First-principles data

r2SCAN gives In2AsP (P4/nmm) (2 + 2 superlattice) a volume of 21.9 Å³/atom. OFR2 gives tetragonal MoWB₂O₈ (P4̄) ((1,1) superlattice) (remark: doubtful: the cell isn't fully relaxed) a volume of 14.1 Å³/atom. PBEsol gives Co2PtPdCuSi (P-4m2) (4 + 4 superlattice) a volume of 13.9 Å³/atom. PBEsol gives tetragonal YInAl₂ (P4/mmm) a volume of 20.4 Å³/atom. PBEsol predicts that monoclinic ordered YSi₀.₅Ge₀.₅ (C2/m) ((4,4) superlattice) has a volume of 21.5 Å³/atom. PET-OMat-S (machine-learned potential) predicts that tetragonal Fe₂CoGa₄ (I4/mmm) has a volume of 13.4 Å³/atom. PBEsol predicts that tetragonal ZrPtCuIn (P4₂/mmc) has a volume of 17.0 Å³/atom. MACE-MPA-0 (machine-learned potential) gives Hf4Cr2ZnCd (Pmmm) (1 + 1 superlattice) a volume of 18.3 Å³/atom.